near-interface V_Si in a SiO2/Si0.75Ge0.25(110) stack (Si0.75Ge0.25 strained to Si) (8.7 Å into the Si0.75Ge0.25 from interface 1, at a site bonded to 4 Si, Fermi level at the VBM of Si0.75Ge0.25, against Si) was studied in DFT-r2SCAN (remark: one site in one model; a nearby site is lower; a lower state of another sort isn't counted; not checked against measurements), where its E_f (q = +2) equals 4.58 eV, its E_f (q = 0) equals 3.83 eV, its E_f (q = -1) equals 4.12 eV and its E_f (q = -2) equals 4.53 eV.
The reaction 1/2 N2(g) → N(surface) on N-covered Ru(10-10) at a coverage of 2.2 N atoms/nm², starting from the clean surface (0.92 nm² cell) was studied in rev-vdW-DF2//r2SCAN+rVV10 (remark: r2SCAN+rVV10 missed its lab check; r2SCAN+rVV10's magnetism here may be an artefact), where its mean ΔE_rxn from zero up to this coverage equals -0.77 eV and its interval-averaged reaction energy (coverage from 1.1/nm² to the current coverage) equals -0.79 eV.
the gas-phase dissociation GaCl3(NHMe2) → GaCl3 + HNMe2 was studied in CCSD(T)//ωB97X-D3(BJ) (remark: not checked against measurements), where its bond dissociation energy D_0 equals 1.69 eV.
Within DFT-r2SCAN, an O atom (bonded to 2 In, 1 Ga and 1 Zn; 3.47 Å from the defect) at an O vacancy holding one H (charge -1; as H on metal; the missing O was bonded to 2 Ga; nearest metals Ga at 1.9 Å, Ga at 2.3 Å, Zn at 2.6 Å, Ga at 2.9 Å and Zn at 3.0 Å) in amorphous In-Ga-Zn oxide (In:Ga:Zn = 1:4:1) (remark: not checked against measurements; a learned potential made the glass; metals trap two of the electrons, and in HSE06 such forms are almost never as stable as charge +1; without the cell's charged background, about 0.2 eV higher per unit of positive charge; with the core hole its sign may differ) is found to have an initial-state oxygen 1s core-electron binding energy minus its mean value in the film without defects of -0.36 eV and an initial-state O 1s core-level shift (CLS) from the same atom's binding energy in the pristine structure of 0.02 eV.
Within r2SCAN+rVV10, initially bare α-Al2O3(0001), after replacing 10.2 O per nm² by S (1.37 nm² cell) (remark: a rebuilt layer, which a real surface needn't reach) is found to have a change in the vacuum level from the unmodified surface, with potentials aligned deep in the slab of 2.28 eV.
Within RPBE, Nb on W's site next to interstitial H in 2H-WS2 (space group P63/mmc) (2H polytype, at the measured lattice, charge 0, C2v symmetry, local vibrational mode: the 2nd highest of 5) is found to have a vibrational frequency in the harmonic approximation of 1581 1/cm.
Within r2SCAN with HSE06 band edges, Pt replacing In (Pt_In) in AlInP2 (space group P-4m2, tetragonal) is found to have a q_min (lowest stable charge state) of -2 e.
Within DFT-r2SCAN, interstitial B (B_i) in Ta2C (space group P-3m1, trigonal) (most stable site, B next to 6 Ta and 2 C) is found to have a shortest boron-tantalum distance of 2.21 Å, a shortest boron-carbon distance of 2.59 Å and a distance from B to the nearest ideal Ta lattice site of 2.17 Å.
Within ωB97M-V/SMD//B3LYP-D4, the third TS in the aqueous-phase cleavage of the Si-N bond of Si(NH2)3-NH2 (a cluster model of silicon nitride) by F⁻ ion (2 further explicit waters, etchant at 1 mol/L, associative path; at this point: Si-N breaks) is found to have a bond order (Wiberg) of the Si–N linkage to the departing fragment of 0.13, an IAO partial charge of the central Si of 1.81 e and a charge of the departing N atom in the intrinsic atomic orbital basis of -0.85 e.
Decohesion at a (100) layer of tantalum atoms substituting for titanium in TiN (space group Fm-3m, cubic) (2.79 Ta per nm² or 1 per 4 primitive cells of the plane, neutral cell, cut between atomic planes 2.12 Å apart, with Ti and N outermost on both sides) was studied in RPBE on rescaled r2SCAN geometries (remark: not checked against measurements), where its segregation energy per Ta atom from the bulk to the relaxed fracture surface (negative for an embrittler) equals -0.21 eV, its relative change in relaxed W_sep vs. the pure crystal equals -4.6 % and its Griffith work of fracture after relaxation (both fracture surfaces together) equals 1.95 J m-2.
Within r2SCAN+rVV10, a substrate-free HfO2 film 5 cation layers thick, cut parallel to the (111) plane of the cubic Fm-3m crystal (with 2 H2O taken up on each face per 44 Å² cell) (remark: not checked against measurements; the film left that phase as it relaxed, and what it became depends on the search) is found to have an excess stress per surface in the direction of the 7.13 Å cell edge (positive values tensile) of -3.24 N/m, an excess stress per surface transverse to the 7.13 Å cell edge (positive values tensile) of -0.12 N/m and an excess shear stress abs(σ12) per slab surface (axis 1 along the 7.13 Å lattice vector) of 0.35 N/m.
α-Ga2O3 (R-3c) with Nb at 3.12% of the Ga positions and a dopant density of 1.3 × 10²¹ /cm³ (periodic array of neutral dopants, at the undoped r2SCAN lattice, no spin-orbit coupling) was studied in LAK on r2SCAN geometries (remark: not checked against measurements), where its net magnetic moment per dopant equals 1.93 Bohr magnetons, its on-site magnetic moment of niobium equals 1.48 Bohr magnetons and its magnetic moment on the atoms neighboring Nb equals 0.06 Bohr magnetons.
An In atom (bonded to 5 O at 2.08 to 2.23 Å) in amorphous indium zinc oxide with an atomic In:Zn ratio of 1:1 (defect-free, quenched sample 5) was studied in DFT-r2SCAN (remark: such values missed their lab check, which had only other elements; a learned potential made the glass; the sign means little, as η is near 1), where its ¹¹⁵In NMR quadrupolar coupling parameter C_Q equals 93 MHz and its asymmetry parameter of the nuclear quadrupole interaction equals 0.96.
Within DFT-HSE06, an O vacancy in the interfacial region of orthorhombic Hf0.5Zr0.5O2(100) on amorphous Al2O3 (0.1 Å into the amorphous Al2O3 from interface 2, at a site bonded to 2 Al + 1 Hf + 1 Zr) (remark: one site in one model) is found to have a total spin magnetization in charge state +2 of 0.00 Bohr magnetons and a shortest distance between neighboring atoms across the vacancy, Al-Hf, charge state +2 of 3.17 Å.
Within DFT-HSE06, P on Te's site next to interstitial H in zinc-blende CdTe (space group F-43m) (in its lowest form at each charge) (remark: not checked against measurements) is found to have a lowest eigenvalue of the elastic dipole tensor in charge state 0 (positive for lattice expansion) of -1.4 eV, a P2 (q = 0), elastic dipole tensor eigenvalue with P1 ≤ P2 ≤ P3 (positive for expansion) of -1.4 eV and a highest principal component of the elastic dipole tensor, P_max (charge state 0, positive for expansion of the host) of 0.4 eV.
Cl on O's site next to F on O's site in monoclinic ZrO2 (space group P21/c) (charge -1, spin 1/2, on the O site with 3 Zr at a mean 2.09 Å and the O site with 3 Zr at a mean 2.09 Å, about C1 symmetry, nucleus: F with 3 Zr at 2.16 to 2.35 Å, part of the defect, 4.63 Å from the atom with the most spin) was studied in DFT-HSE06 (remark: this charge is never the stable one), where its N↑ − N↓ in the atom's Voronoi cell equals 0.001 electrons.
Within harmonic transition-state theory on rev-vdW-DF2, SiH3Cl* → SiH3* + Cl* on a CoSi(100) slab (Co/Si-terminated) with a preadsorbed Cp coverage of 1.9 nm⁻² (1.56 nm² cell) (remark: this method missed its lab check on clean surfaces' barriers; it may split as it lands; the barrier may be too high, as the path starts above the reactants' lowest state) is found to have a log10 of the forward rate coefficient in s⁻¹ at 200 °C of 6.6, a log10 of the forward rate coefficient in s⁻¹ at 300 °C of 7.7 and a log10 of the forward rate coefficient in s⁻¹ at 400 °C of 8.5.
the post-reaction complex of the ligand exchange RhCl(CO)2 + BBr3 → RhBr(CO)2 + BBr2Cl in the gas phase (singlet) was studied in r2SCAN-D4//ωB97X-D3(BJ) (remark: not checked against measurements), where its H(298 K) − ΣH(free reactants, 298 K) equals -124.4 kJ/mol.
A neutral Sn atom on Si's site in Br-covered Si(001)-2×1 (2.36 nm² cell) was studied in r2SCAN+rVV10 (remark: this method missed its lab check), where its energy of the atom in the outermost layer relative to the ninth layer equals -0.26 eV, its segregation energy to the 2nd atomic layer from the 9th (negative = energetically favored) equals -0.10 eV, its segregation energy from the ninth to the third atomic layer (between the dimer rows), negative if favourable equals -0.21 eV, its energy change on moving the atom from the ninth to the third layer, beneath a dimer row equals 0.06 eV, its segregation energy to the 4th atomic layer from the 9th, between the dimer rows (negative = energetically favored) equals -0.19 eV and its segregation energy from the ninth to the fourth atomic layer (under a dimer row), negative if favourable equals 0.14 eV.
Within DFT-PBEsol, the band of the rock of CH3 bonded to N (the 2nd highest in wavenumber of 4 such; one mode per cell) at the reacting site after the step SiMe3(NMe2) → SiMe3* + NMe2* on dehydroxylated α-quartz SiO2(0001) with a siloxane-bridge termination (1.4 nm² cell) (remark: such values missed their lab check in r2SCAN+rVV10; the product may have lower forms) is found to have a vibrational frequency in the harmonic approximation of 1113 1/cm.
An O atom (bonded to 2 In and 2 Zn; to 2 In and 1 Zn without the defect; 2.98 Å from the defect) at an O vacancy with one H 3.2 Å away (charge -1; as H on metal; the missing O was bonded to 1 In, 1 Ga and 2 Zn; the metals nearest to the vacant site are Ga at 1.5 Å, In at 1.9 Å, Zn at 2.2 Å, In at 3.0 Å and In at 3.6 Å) in amorphous In-Ga-Zn-O (In:Ga:Zn = 2:1:2) was studied in DFT-r2SCAN (remark: such values missed their lab check; a learned potential made the glass; metals trap two of the electrons, and in HSE06 such forms are almost never as stable as charge +1), where its nuclear quadrupole coupling constant C_Q of ¹⁷O equals -2.54 MHz and its asymmetry parameter of the nuclear quadrupole interaction equals 0.15.
Na on Ca's site next to interstitial H in CaF2 (space group Fm-3m) (in its lowest form at each charge) was studied in DFT-HSE06 (remark: not checked against measurements), where its change in defect formation energy at -1.5% volumetric strain under hydrostatic deformation, charge state 0 equals 37 meV, its change in defect formation energy at +1.5% volumetric strain under hydrostatic deformation, charge state 0 equals -41 meV, its formation energy relative to the unstrained crystal at -2% biaxial strain in the (001) plane, most stable orientation, defect charge 0 equals 25 meV, its formation energy relative to the unstrained crystal at +2% biaxial strain in the (001) plane, most stable orientation, defect charge 0 equals -164 meV, its change in defect formation energy at -1% strain under uniaxial stress along [110] for charge state 0, most favorable orientation equals -8 meV and its change in defect formation energy at +1% strain under uniaxial stress along [110] for charge state 0, most favorable orientation equals -46 meV.
A Zn–B defect pair (Zn_Ga–B_Ga) in zincblende GaAs (space group F-43m, cubic) (charge -1, atom: Zn with 4 As at 2.44 to 2.47 Å, part of the defect) was studied in PBEsol ΔSCF on r2SCAN geometries (remark: such values missed their lab check, which had only other elements; one k-point can split like atoms by about 0.3 eV), where its Zn 2p XPS chemical shift vs. Zn on the Ga site (q = -1) equals 0.02 eV.
Within rev-vdW-DF2 on r2SCAN+rVV10 geometries, one NH3 molecule on free-standing monolayer 1H-MoS2 with a vacancy of one Mo and all its six S neighbours (at the transition state for passing through) (remark: the gas bonds to the opening on its way, and may stay there; the molecule can also react with the sheet) is found to have a largest antiparallel local magnetic moment (magnitude, within the PAW sphere) of 0.25 Bohr magnetons and a μ_max (PAW sphere) of 0.38 Bohr magnetons.